Compound & Functional & Remark & Log10 of the desorption rate constant in s⁻¹ (200 °C) & Log10 of the desorption rate constant in s⁻¹ (300 °C) & Log10 of the desorption rate constant in s⁻¹ (400 °C) \\
\hline
Mo(110) with adsorbed AlH$_2$I & detailed balance with unit sticking on r2SCAN+rVV10//rev-vdW-DF2 & the same calculation in rev-vdW-DF2 missed its lab check on binding energies; a bond is so stretched that an adsorbate may be little more than its pieces & -26.4 & -18.9 & -13.7 \\
adsorbed SiI$_3$OCH(CH$_3$)$_2$ on Si-terminated C54-TiSi$_2$(111) & detailed balance with unit sticking on rev-vdW-DF2 & this method missed its lab check on binding energies & 10.0 & 11.3 & 12.2 \\
Al bearing 3 CH$_3$CH(CH$_2$)CH$_3$ ligands, adsorbed on the mixed Al–Ir-terminated (110) facet of IrAl & detailed balance with unit sticking on r2SCAN+rVV10//rev-vdW-DF2 & the same calculation in rev-vdW-DF2 missed its lab check on binding energies & -3.6 & 0.5 & 3.3 \\
AlH(CH$_3$)I(ads) on Al$_3$Sc(111) with Al/Sc termination & detailed balance with unit sticking on rev-vdW-DF2 & this method missed its lab check on binding energies; some starts fell apart, so it may be short-lived & -2.5 & 0.9 & 3.3 \\